Computed values

| formula | symmetry | theory | result |
|---|---|---|---|
| Pd3Au4Zn2 | Immm | DFT-r2SCAN | unscreened plasma energy of free electrons 6.57 eV; least unscreened plasma energy over polarisations 6.22 eV; plasmonic quality −ε1/ε2 at 633 nm 0.64; sunlight absorbed by an opaque piece 32 %; daylight through a 10 nm film 31 %; width of hyperbolic range 0.00 eV |
| Zr-Ga-Bi compound Zr5Ga2Bi | I4/mcm, no. 140 | DFT-r2SCAN | unscreened plasma energy of free electrons 2.52 eV; least unscreened plasma energy over polarisations 2.24 eV; lowest plasmon 16.36 eV; sunlight absorbed by an opaque piece 49 %; daylight through a 10 nm film 32 %; width of hyperbolic range 0.00 eV |
| Y-Pd-Ga compound YPd3Ga2 | P63/mmc, no. 194 | DFT-r2SCAN | unscreened plasma energy of free electrons 5.21 eV; least unscreened plasma energy over polarisations 4.32 eV; lowest plasmon 13.33 eV; plasmonic quality −ε1/ε2 at 633 nm 0.48; sunlight absorbed by an opaque piece 36 %; daylight through a 10 nm film 44 % |
| Mg-Pd-In compound Mg4PdIn | I4/mcm, no. 140 | DFT-r2SCAN | unscreened plasma energy of free electrons 5.63 eV; least unscreened plasma energy over polarisations 5.23 eV; lowest plasmon 10.94 eV; plasmonic quality −ε1/ε2 at 633 nm 1.8; sunlight absorbed by an opaque piece 21 %; daylight through a 10 nm film 29 % |
| Sc-Ni-Pd compound Sc5NiPd2 | Pbam, no. 55 | DFT-r2SCAN | unscreened plasma energy of free electrons 2.40 eV; least unscreened plasma energy over polarisations 1.87 eV; lowest plasmon 12.10 eV; plasmonic quality −ε1/ε2 at 633 nm 0.15; sunlight absorbed by an opaque piece 45 %; daylight through a 10 nm film 34 % |
| Ca-Cu-Zn compound Ca3CuZn | C2/m, no. 12 | DFT-r2SCAN | unscreened plasma energy of free electrons 3.78 eV; least unscreened plasma energy over polarisations 2.82 eV; lowest plasmon 10.17 eV; plasmonic quality −ε1/ε2 at 633 nm 1.9; sunlight absorbed by an opaque piece 26 %; daylight through a 10 nm film 55 % |
| NiIr2Zn | C2/m | DFT-r2SCAN | unscreened plasma energy of free electrons 5.53 eV; least unscreened plasma energy over polarisations 3.66 eV; lowest plasmon 16.06 eV; plasmonic quality −ε1/ε2 at 633 nm 0.50; sunlight absorbed by an opaque piece 31 %; daylight through a 10 nm film 19 % |
| Nb-Fe-Pd compound NbFe4Pd | F-43m, no. 216 | DFT-r2SCAN | unscreened plasma energy of free electrons 2.81 eV; lowest plasmon 9.56 eV; plasmonic quality −ε1/ε2 at 633 nm 0.03; sunlight absorbed by an opaque piece 38 %; daylight through a 10 nm film 18 %; mean interband ε2 from 800 to 2500 nm 60 |